Simulation summary

Crystal & System & Functional & Remark & Initial-state contribution to the Zn 1s binding energy shift from the average over Zn atoms in the defect-free film [eV] & Initial-state Zn 1s core-level binding energy shift relative to the same atom in the defect-free structure [eV] \\
\hline
amorphous InGaZnO4 & Zn atom (bonded to 4 O; 2.85 Å from the defect) at an O vacancy holding two H (charge +2; as one H on metal and a hydroxyl; the missing O was bonded to 3 In and 1 Zn; nearest metals In at 1.8 Å, Zn at 2.0 Å, In at 2.4 Å, In at 2.6 Å and Ga at 3.5 Å) & r2SCAN & not checked against measurements; a learned potential made the glass; includes a lasting rearrangement of the glass; without the cell's charged background, about 0.2 eV higher per unit of positive charge; with the core hole its sign may differ & -0.25 & -0.15 \\